{"formula": "Hf-Ta-Ni compound HfTaNi6", "sg": "P-6m2, No. 187", "xc": "MACE-MPA-0 (machine-learned potential)", "shear modulus (VRH average) [GPa]": 87.96, "Hill Young's modulus E_H [GPa]": 230.8, "C11 [GPa]": 337.8, "C12 [GPa]": 152.4, "C13 [GPa]": 134.2, "C33 [GPa]": 325.5}
{"formula": "LiInNF", "sg": "R3m, No. 160", "xc": "PBE+D3", "effective mass of electrons [m₀]": 0.22}
{"formula": "Al5PAs4", "sg": "I-4m2, No. 119", "xc": "LAK", "theoretical E_g [eV]": 2.18}
{"formula": "YCuMn3O8", "sg": "P3m1", "xc": "PBE+U", "cell parameter a [angstrom]": 5.847, "lattice parameter c [angstrom]": 5.087}
{"formula": "ReSTe", "sg": "P-6m2, No. 187", "case": "at 4 GPa", "xc": "PBE+D3(BJ)", "net spin moment [μB per atom]": 0.09}
{"formula": "mercury gallium sulfide HgGa2S4", "sg": "Ama2, No. 40", "case": "+1.2% biaxial strain in the (001) plane", "xc": "DFT (PBEsol)", "strain energy per atom [meV atom⁻¹]": 0.734, "mean in-plane stress (negative in compression) [GPa]": 0.500}
{"formula": "Au2ClBr", "sg": "P4/mmm, No. 123", "xc": "HSE06+D3(BJ)", "theoretical E_g [eV]": 0.00}
{"formula": "CuAlSSe", "sg": "R3m, No. 160", "xc": "HSE06+D4", "theoretical min. direct gap [eV]": 1.175}
{"formula": "hafnium zirconium selenide Hf3ZrSe8", "sg": "C2/m, No. 12", "case": "+1% biaxial strain in the (100) plane", "xc": "r²SCAN+rVV10", "hole conductivity effective mass (directional harmonic mean) [m₀]": 0.559}
{"formula": "cubic BaPbO3", "sg": "Pm-3m", "xc": "DFT (PBE)", "remark": "doubtful", "near-Fermi-level density of states (DOS, window half-width ≈ 0.2 eV) [states/eV per atom]": 0.120}
{"formula": "rubidium sodium nickel oxide RbNa2NiO3", "sg": "Pmmn, No. 59", "xc": "r2SCAN meta-GGA", "net spin moment [μB per atom]": 0.00}
{"formula": "hafnium niobium nitride HfNb3N4", "sg": "Pmm2, No. 25", "xc": "DFT (PBE)", "near-Fermi-level density of states (DOS, window half-width ≈ 0.4 eV) [states/eV per atom]": 0.322, "energy relative to the Imm2 ordering [meV atom⁻¹]": 0.918}
{"formula": "lanthanum bismuth aluminum oxide LaBiAl2O6", "sg": "R32, No. 155", "xc": "HSE06 hybrid DFT", "theoretical E_g [eV]": 3.69}
{"formula": "rubidium bismuth arsenide Rb6BiAs", "sg": "P4/mmm, No. 123", "xc": "DFT (PBE)", "volume per atom [Å^3/atom]": 44.0}
{"formula": "FePd", "sg": "Pm-3m", "experimental value": "FePd (CuAuI type, P4/mmm): ordered moment = 2.85 μB (for Fe)", "xc": "DFT-LDA", "remark": "not the ground state", "near-Fermi-level density of states (DOS, window half-width ≈ 0.2 eV) [states/eV per atom]": 1.500, "average electron speed at the Fermi level [10⁵ m/s]": 2.656, "spin polarization near the Fermi level [%]": -87.22, "largest local magnetic moment (spin contribution) [μB]": 2.862}
{"formula": "BiIn3Se2Te4", "case": "free-standing 2D crystal", "xc": "DFT (PBE)", "average nearest-neighbor distance ⟨d_NN⟩ [angstrom]": 2.846, "thickness excluding van der Waals radii [angstrom]": 7.248, "cell parameter a [angstrom]": 4.253, "b-axis length [angstrom]": 7.466, "average distance from the In site to its 6 nearest neighbors [angstrom]": 3.011}